Computed values

Compound & Space group & Method & Volume [Å³/atom] \\
\hline
tetragonal TaNb$_{2}$Mo$_{3}$ & P4/mmm, tetragonal & r²SCAN & 16.7 \\
orthorhombic MgHgZn$_{3}$Te$_{5}$ & Imm2, orthorhombic & HSE & 31.1 \\